First-principles data

HSE06 run on La8YGa7O24 [R-3] finished: E_f = -2.87 eV per atom